Calculations on the gas-phase conversion of CuCl to Cu(SiCl3) via silylation by SiHCl3 with release of HCl with transition-state theory with Eckart tunneling on ωB97M-V//ωB97X-D3(BJ) (remark: not checked against measurements) yield a log10(k_∞/cm³ molecule⁻¹ s⁻¹) at 100 °C of -25.2, a log10(k_∞/cm³ molecule⁻¹ s⁻¹) at 200 °C of -22.6, a log10(k_∞/cm³ molecule⁻¹ s⁻¹) at 300 °C of -20.8 and a log10(k_∞/cm³ molecule⁻¹ s⁻¹) at 400 °C of -19.6.